Simulation summary

r2SCAN meta-GGA run on Ta2Ni2Ir in P4/mbm, no. 127 finished: Ni quadrupolar coupling constant C_Q (absolute value) = 30.3 MHz, highest pure quadrupole resonance frequency of nickel = 15.2 MHz
r²SCAN+U run on Na2CaPuBr8 in P2/m finished: Ca quadrupolar coupling constant C_Q (absolute value) = 3.63 MHz, highest pure quadrupole resonance frequency of calcium = 0.766 MHz
r²SCAN+U run on Tutton salt K2Cu(SO4)2·6H2O finished: Cu quadrupolar coupling constant C_Q (absolute value) = 110 MHz, highest pure quadrupole resonance frequency of copper = 62.4 MHz, S-site V_zz = -0.87 ×10²¹ V/m², (V_xx − V_yy)/V_zz at the S site = 0.38, S quadrupolar coupling constant C_Q (absolute value) = 1.47 MHz, highest pure quadrupole resonance frequency of sulfur = 0.751 MHz
r2SCAN meta-GGA run on SrPd2Zn4 in P4_2/mnm, no. 136 finished: Pd quadrupolar coupling constant C_Q (absolute value) = 194 MHz, highest pure quadrupole resonance frequency of palladium = 57.1 MHz, Zn-site V_zz = 4.77 ×10²¹ V/m², (V_xx − V_yy)/V_zz at the Zn site = 0.31, Zn quadrupolar coupling constant C_Q (absolute value) = 14.1 MHz, highest pure quadrupole resonance frequency of zinc = 4.14 MHz
r2SCAN meta-GGA run on alpha-zinc sulfate finished: S quadrupolar coupling constant C_Q (absolute value) = 1.62 MHz, highest pure quadrupole resonance frequency of sulfur = 0.928 MHz
r²SCAN+rVV10 run on K3Sm3HfS8 in R-3m, no. 166 finished: Hf quadrupolar coupling constant C_Q (absolute value) = 146 MHz, highest pure quadrupole resonance frequency of hafnium = 31.3 MHz
r²SCAN+rVV10 run on La6BiSb2Se3 in C2/m finished: Sb quadrupolar coupling constant C_Q (absolute value) = 23.2 MHz, highest pure quadrupole resonance frequency of antimony = 6.94 MHz
r²SCAN+U+rVV10 run on RbCuFe2Cl8 in C2/m, no. 12 finished: Cu quadrupolar coupling constant C_Q (absolute value) = 8.13 MHz, highest pure quadrupole resonance frequency of copper = 4.21 MHz, Fe-site V_zz = -2.39 ×10²¹ V/m², (V_xx − V_yy)/V_zz at the Fe site = 0.27